Formula, Space group, System, experimental value, Theory, Remark, Result
Zn2TiON2, P63mc, -, -, DFT (r2SCAN), -, ε_∞ 6.11; frequency of the lowest-lying optic mode at the zone centre 92 cm^-1; highest Γ-point phonon frequency including LO–TO splitting 782 cm^-1; average frequency of the IR-active modes 411 cm^-1
ordered KTa0.75Nb0.25O3, R-3m, -, -, "r2SCAN with the gap of HSE06, with independent particles", -, largest principal value of the long-wavelength refractive index n_∞ 2.15; oscillator energy in the single-oscillator model of refractive index dispersion 7.3 eV
CrP2O7, P21, -, -, r2SCAN+U, without scattering by spins, "lattice thermal conductivity along the a axis at 300 K from the Boltzmann transport equation with r2SCAN+U 5.55 W m⁻¹ K⁻¹; b-axis lattice thermal conductivity κ_l at T = 300 K from Boltzmann transport theory at the r²SCAN+U level 2.98 W m⁻¹ K⁻¹; lattice thermal conductivity along the c axis at 300 K (BTE, r2SCAN+U) 3.68 W m⁻¹ K⁻¹; largest eigenvalue of κ_lat (r2SCAN+U, phonon BTE, T = 300 K) 5.69 W m⁻¹ K⁻¹; κ_l,avg (300 K, isotopically pure, BTE, r²SCAN+U) 3.91 W m⁻¹ K⁻¹"
(3 1 1)-oriented Na2Pd6P surface, Fm-3m, -, -, DFT (r2SCAN), -, surface energy per unit area 1.33 J/m2
HgPo, Fm-3m, (100) surface, -, DFT (r2SCAN), -, E_vac − E_F 4.76 eV
CuInTeS, I212121, -, -, DFT (r2SCAN), -, V/N 25.5 Å3/atom
ScTaC, P-3m1, -, -, DFT (r2SCAN), -, ΔE_f -0.63 eV/atom
(11-20)-oriented Na5Au10Ga16 surface, P63/m, -, -, DFT (r2SCAN), -, E_vac − E_F 3.72 eV
Cu2MgBr4, I-42m, -, -, hybrid DFT (HSE06), -, V/N 27.4 Å3/atom
alpha-Bi2Te3, -, "temperature: 600, bands: hse06, carriers: holes, doping: 19", -, perturbation theory (r2SCAN), -, AMSET input high-frequency relative permittivity 24.1
Y2Rh3In5, Cmc21, -, -, DFT (r2SCAN), -, K_0 101 GPa
Ti3GaN, Pm-3m, -, -, DFT (r2SCAN), -, total magnetic moment per atom 0.00 Bohr magnetons per atom
Ca2ZnSi3, Fmmm, -, -, G0W0 from r2SCAN, -, τ_e at 2 eV (G₀W₀) 6.4 fs; inelastic mean free path (IMFP) of 2 eV electrons from G₀W₀ 4.3 nm; inelastic mean free path (IMFP) of 5 eV electrons from G₀W₀ 0.7 nm; G0W0 quasiparticle lifetime of holes 2 eV below the Fermi level 7.6 fs; hole IMFP at 2 eV (G0W0) 3.16 nm
MnIrO4, Cmmm, temperature: 300, -, Boltzmann equation in r2SCAN, -, average phonon broadening relative to mode frequency at 300 K from the BTE with the r2SCAN functional 0.92 %; coherence fraction κ_C/(κ_P + κ_C) at 300 K from r2SCAN BTE calculations 0.42 %
Sr3WO6, Fm-3m, -, -, DD-r2SCANH with spin-orbit coupling, -, DD-r2SCANH minimum direct gap minus fundamental gap 0.07 eV
Cu2AsS4, I-42m, -, -, r2SCAN+rVV10, -, shear modulus of elasticity 19 GPa; Young's modulus of elasticity 51 GPa
InSn2Te3, P-3m1, -, -, DFT-PBEsol, -, density ρ 6.70 g cm⁻³; ΔE vs. competing phases 14 meV atom⁻¹; Fermi-level density of states 0.39 per eV per atom
ZnAlON, Pca21, temperature: 300, -, DFT (r2SCAN), -, r2SCAN BTE lattice thermal conductivity along c at 300 K 31.60 W m⁻¹ K⁻¹; lattice thermal conductivity enhancement on isotopic purification at 300 K (r2SCAN) 4.37 %
Ba2ThS6, P42/nmc, (001) surface, -, r2SCAN+rVV10, -, surface energy per unit area 0.36 J/m2
(10-10)-oriented Zr5Pb3 surface, P63/mcm, -, -, DFT (r2SCAN), -, E_vac − E_F 4.21 eV
zinc-blende CdSe, F-43m, -, "band gap 1.7 eV (sphalerite, 300 K, direct)", hybrid DFT (HSE06), -, computed smallest direct gap 1.52 eV; computed band gap in the presence of spin-orbit coupling 1.39 eV
(1 0 3)-oriented CdBeTe2 surface, I-42d, -, -, DFT (r2SCAN), -, surface energy per unit area 0.46 J/m2
ZnInGaSe4, I-4, -, -, r2SCAN+rVV10, -, total magnetic moment per atom 0.00 Bohr magnetons per atom
Ti3ON, R3c, -, -, isotropic Eliashberg theory in r2SCAN, -, "isotropic Eliashberg T_c (r2SCAN, SOC-corrected where applicable) 7.9 K"